Within LDA, a parallel bilayer of Bi2Te3 in AbCaB BcAbC stacking (stacking order: bottom → top, anions: uppercase) (remark: not checked against measurements) is found to have an energy relative to AbCaB CaBcA stacking of 196.98 meV per unit cell and an interlayer spacing between the facing atomic planes of 3.716 Å.